Calculated properties

Compound	Space group	System	Theory	Result
27R-SiC	R3m	-1.5% uniaxial strain along [1-100]	MEAM (force field)	E_strain 2.642 meV atom⁻¹; uniaxial stress (+ tensile, − compressive) -5.418 GPa
w-BN	-	under uniaxial strain of +1.2% in the [1-100] direction	PET-OMat-S (machine-learned potential)	E_strain 2.374 meV atom⁻¹; uniaxial stress (+ tensile, − compressive) 10.47 GPa
TaAsO5	P4/nmm	-3.6% uniaxial strain along [110]	r²SCAN	E_strain 8.242 meV atom⁻¹; uniaxial stress (+ tensile, − compressive) -5.595 GPa
tetragonal AlGa2Ir3	P4/mmm	under biaxial strain of -0.75% in the (001) plane	SevenNet-0 (machine-learned potential)	E_strain 0.479 meV atom⁻¹; mean in-plane normal stress in the tension-positive convention -0.699 GPa
gamma′-AlNi3	-	under biaxial strain of +1.6% in the (001) plane	MACE-MPA-0 (machine-learned potential)	E_strain 2.435 meV atom⁻¹; mean in-plane normal stress in the tension-positive convention 2.118 GPa
tetragonal Cd4HgSeTe4	I-4	ε = +2.4% along [110], all other strain components zero	r²SCAN	E_strain 3.630 meV atom⁻¹; uniaxial stress (+ tensile, − compressive) 1.410 GPa
zinc-blende AlAs	F-43m	-1% biaxial strain in the (111) plane	r2SCAN+D4	E_strain 2.526 meV atom⁻¹; mean in-plane normal stress in the tension-positive convention -1.811 GPa
monoclinic CdO2S2Zn3	C2	under biaxial strain of +3% in the (001) plane	PET-OMAD-S+D3(BJ) (machine-learned potential)	E_strain 8.761 meV atom⁻¹; mean in-plane normal stress in the tension-positive convention 2.956 GPa